Computed values

| Formula | Space group | System | Theory | Remark | Result |
|---|---|---|---|---|---|
| cubic nickel monoaluminide | Pm$\bar{3}$m | Fe$_{Al}$ defect | GGA-PBEsol | not checked against measurements | formation energy above that of the most favorable Fe site, at the Ni-rich extreme where the formation energy of a native defect falls to zero 0.00 eV; formation energy above that of the most favorable Fe site, at the Al-rich extreme where the formation energy of a native defect falls to zero 1.78 eV; relative formation energy of Fe (most stable site = 0) at chemical potentials midway between the two limits 0.79 eV |
| tetragonal copper dialuminide | I4/mcm | Fe$_{Al}$ defect | RPBE | not checked against measurements | formation energy above that of the most favorable Fe site, at the Cu-rich extreme where the formation energy of a native defect falls to zero 0.43 eV; formation energy above that of the most favorable Fe site, at the Al-rich extreme where the formation energy of a native defect falls to zero 1.56 eV; relative formation energy of Fe (most stable site = 0) at chemical potentials midway between the two limits 0.99 eV |
| cubic cobalt disilicide | Fm$\bar{3}$m | Fe$_{i}$ defect | r²SCAN | not checked against measurements | formation energy above that of the most favorable Fe site, at the Co-rich extreme where the formation energy of a native defect falls to zero 0.00 eV; formation energy above that of the most favorable Fe site, at the Si-rich extreme where the formation energy of a native defect falls to zero 0.21 eV; relative formation energy of Fe (most stable site = 0) at chemical potentials midway between the two limits 0.00 eV |